DFT results

HSE06 run on cubic perovskite strontium nickelate, Co incorporated on the Ni sublattice, 1 in 8 (remark: doubtful) finished: ΔE_sub = -0.9 eV
PET-OMat-S (machine-learned potential) run on Ir2SbAsS2 (P21) finished: bulk modulus K = 143 GPa